Calculated properties

Compound & Symmetry & System & Method & Remark & Result \\
\hline
Ta5B2P & Fmmm & neutral missing Ta atom (V_Ta) (9-fold site), 32-atom simulation cell, with respect to the elemental phases & TM & doubtful: it includes the strain energy of another functional's geometry & formation energy E_f 4.85 eV \\
H2NiC2N4 & Pnnm & Ga atom occupying a Ni lattice site (Ga_Ni), substituted fraction x = 1/4 & PBEsol & - & theoretical largest energy gap near the Fermi level 0.791 eV; theoretical E_LUMO − E_HOMO 0.000 eV \\